With LDA, we obtain for VMnAl2(110) surface [F-43m, No. 216] (4.1 Å thick) (remark: doubtful) a net spin moment of 0.51 μB/atom. Calculations on a silver substitutional on silicon (site 1 of 2) in keatite (SiO2) (1 out of 12) with PBEsol yield a total spin magnetic moment of the cell of 1 Bohr magnetons and a largest on-site spin moment of 0.157 Bohr magnetons. Calculations on Mg substituting for Zr in monoclinic ZrO2 [P21/c] (1 in 8) with r2SCAN-L (remark: doubtful: it includes the strain energy of another functional's geometry) yield a substitutional energy of 7.43 eV. With HSE03, we obtain for YScSb(100) surface [P4/nmm, No. 129] (10.7 Å thick) a D(E) averaged from about 0.2 eV below to about 0.2 eV above EF of 0.902 states/eV per atom. With HSE06, we obtain for LaAu4(001) surface [I4/mmm, No. 139] (9.7 Å thick) a work function Φ of 3.81 eV. Calculations on YFe2GeP(100) surface [I4mm, No. 107] (5.8 Å thick) with SOGGA (remark: doubtful: it includes the strain energy of another functional's geometry) yield a surface energy of 2.43 J/m2. Calculations on RuIr3Co2 [P-1] with PBEsol (remark: not the ground state) yield a speed of sound (longitudinal, polycrystalline) of 5.712 km/s, a polycrystalline shear wave velocity of 3.339 km/s and a θD from elastic constants of 470.9 K. With optB88-vdW, we obtain for HfTa2Ge2(100) surface [P4/mbm, No. 127] (13.9 Å thick) a work function Φ of 4.63 eV. Calculations on KHg2AlS4 [I222, No. 23] with DD-RSH-CAM yield a calculated widest band gap in the vicinity of the Fermi level of 3.240 eV and a calculated ε(lowest unoccupied) − ε(highest occupied) of 3.240 eV. Calculations on a silicon substitutional on gallium in In3Ga2P2Sb3 [C2, No. 5] (1 out of 6) with PBEsol (remark: doubtful) yield a substitutional energy of 1.16 eV. With r2SCAN, we obtain for a lanthanum substitutional on strontium (18-fold site) in Sr3Ag9In2 [C2/m, No. 12] (1 out of 6) a unit-cell edge length a of 14.91 Å, a b lattice parameter of 9.675 Å, a unit cell dimension c of 4.767 Å, an average of the 18 shortest interatomic distances from the doping site of 3.652 Å and a relative change in volume per atom of -0.749 %. Calculations on Rb2TeBr4I2 [I4/m, No. 87] with revM06 yield a calculated widest band gap in the vicinity of the Fermi level of 4.193 eV and a calculated ε(lowest unoccupied) − ε(highest occupied) of 4.193 eV. With MACE-MPA-0 (machine-learned potential), we obtain for KFeCl4 [P2_1/c, No. 14] a wavenumber of the lowest-lying optical phonon at the Brillouin zone centre (negative if imaginary) of 16.44 cm-1. Calculations on Mg4Sc6HfZr [I4/mmm] with r2SCAN+SOC yield a cell volume per atom of 23.5 Å^3/atom. Calculations on the neutral silver vacancy in AgGeAsO5 [C2/c, No. 15] (32-site supercell, all Δμ = 0 relative to the elemental phases) with TM (remark: doubtful: it includes the strain energy of another functional's geometry) yield a defect formation energy of 0.61 eV. With r2SCAN, we obtain for Zr2AlSi2 [C2/c] a cell volume per atom of 17.0 Å^3/atom.